Compound  Space group  System  Theory  Result
Pd6TiHf2Zr3  Cmmm, No. 65  -  PBEsol  density of states N(E) averaged over approximately EF ± 0.4 eV 0.982 states/eV per atom; maximum zone-centre phonon frequency ω_max of the modelled cell 243.2 cm^-1; E_mix (ref. ZrTiPd2 and ZrHfPd2, both P4/mmm) 3.454 meV/atom
marrite (PbAgAsS3)  -  (001) surface, d_slab = 10.8 Å  r2SCAN  E_vac − E_VBM 5.6 eV
SnCaO3  R-3, No. 148  ruthenium atom occupying a tin lattice site, 1 in every 8 substituted  r2SCAN  substitution energy 2.6 eV
Co4TiGe6  -  (100) film, thickness: approx. 9 Å, indexing: ordered cell, substitution: Ir for outermost Co  PBEsol  calculated bandgap 0.0 eV
ordered Ag2HgSnSe1.5S2.5  P1, No. 1  -  PBEsol  average volume per atom 25 Å³/atom
TaCu2LiSe4  P-42m, No. 111  chlorine atom occupying a selenium lattice site, 1 in every 16 substituted  LDA  total spin moment per cell 1 Bohr magnetons; highest spin magnetic moment among all atomic sites 0.470 Bohr magnetons
Zn2CdS2Se (10-10)  P6_3mc, No. 186  d_slab = 10.3 Å  SevenNet-l3i5 (machine-learned potential)  surface energy 0.3 J/m²
TaP  I41md  Mo substituting for Ta, 1 in 18  PET-OMat-S+D3(BJ) (machine-learned potential)  substitution energy 0.7 eV